Calculations on LiBiO2 (Ibam) with r2SCAN+D4 yield an electron effective mass m* of 0.33 m_0.